Zn2OS (I-42d) by PBEsol (remark: without LO-TO splitting) → highest optical phonon frequency at Γ 471 cm^-1